| Compound | Space group | Functional | Reflectance (450 nm) [%] | Reflectance (550 nm) [%] | Reflectance (633 nm) [%] | Reflectance (650 nm) [%] |
|---|---|---|---|---|---|---|
| tetragonal Li4Pt | I4/m | DFT (r2SCAN) | 53 | 68 | 76 | 76 |